Calculated properties

B at the Σ11 (113)[1-10] symmetric tilt grain boundary in fcc Au, most stable site, one solute atom per 0.71 nm²; r2SCAN meta-GGA; shortest B-Au distance from the solute: 2.24 Å; Bader charge of the B solute: 0.36 e; Voronoi volume of the B solute: 11.1 Å³